DFT results

Crystal, Case, Theory, Remark, Result
bare Pt(111), "one impact of a neutral 6.8 eV Xe atom, incident at 45° from the normal, on a line that passes 0.94 Å from Pt at the top and 1.90 Å from Pt at the top, slab at 0 K, depths below the host's highest atom, negative above it", r²SCAN molecular dynamics, "one trajectory, not a mean", kinetic energy (KE) of the substrate atoms at a simulation time of 387.1 fs 1.21 eV
structurally rearranged amorphous Si3N4 surface bearing NH2 and NH groups, "one impact of a neutral 5 eV H atom, 0° off-normal, 0 K slab, initial line of flight 1.12 Å from N (z = 4.2 Å) and 0.41 Å from Si (z = 5.2 Å), depth z positive into the slab from the outermost host atom", r²SCAN molecular dynamics, "the total energy wasn't well conserved; one trajectory, not a mean; a learned potential made the glass", kinetic energy (KE) of the substrate atoms at a simulation time of 0.3 fs 0.00 eV; kinetic energy (KE) of the substrate atoms at a simulation time of 2.3 fs 0.00 eV; kinetic energy (KE) of the substrate atoms at a simulation time of 4.4 fs 0.00 eV; kinetic energy (KE) of the substrate atoms at a simulation time of 6.4 fs 0.00 eV; kinetic energy (KE) of the substrate atoms at a simulation time of 8.4 fs 0.00 eV; kinetic energy (KE) of the substrate atoms at a simulation time of 10.4 fs 0.00 eV
graphite(0001) slab, "one impact of a neutral 5 eV Ar atom, 60° off-normal incidence, aimed along a line 1.80 Å from one top-layer C atom and 0.95 Å from another, substrate temperature 0 K, depths relative to the highest substrate atom, negative above it", r²SCAN molecular dynamics, "the total energy wasn't well conserved; one trajectory, not a mean", kinetic energy (KE) of the substrate atoms at a simulation time of 72.8 fs 0.42 eV; kinetic energy (KE) of the substrate atoms at a simulation time of 88.4 fs 0.58 eV; kinetic energy (KE) of the substrate atoms at a simulation time of 104 fs 0.53 eV; kinetic energy (KE) of the substrate atoms at a simulation time of 119.6 fs 0.57 eV; kinetic energy (KE) of the substrate atoms at a simulation time of 150.7 fs 0.54 eV; kinetic energy (KE) of the substrate atoms at a simulation time of 166.3 fs 0.59 eV
clean W(100) surface, "one impact of a neutral 8 eV He atom, target at 0 K, bombarded at normal incidence, line of incidence 0.90 Å from W in the surface plane and 1.31 Å from W 1.5 Å beneath it, depth zero at the highest host atom, negative on the vacuum side", r²SCAN molecular dynamics, "one trajectory, not a mean", kinetic energy (KE) of the substrate atoms at a simulation time of 19.8 fs 0.31 eV; kinetic energy (KE) of the substrate atoms at a simulation time of 23.9 fs 0.35 eV; kinetic energy (KE) of the substrate atoms at a simulation time of 31.1 fs 0.35 eV; kinetic energy (KE) of the substrate atoms at a simulation time of 38.1 fs 0.32 eV; kinetic energy (KE) of the substrate atoms at a simulation time of 44.9 fs 0.28 eV; kinetic energy (KE) of the substrate atoms at a simulation time of 51.8 fs 0.24 eV